{"formula": "trigonal Ti2LuScO6", "sg": "P-3m1", "case": "at 5 GPa", "xc": "TPSS", "magnetic moment [μB per atom]": 0.10}
{"formula": "tetragonal CoMn7Cd4O16", "sg": "P-4m2", "xc": "r2SCAN", "magnetic moment [μB per atom]": 1.07}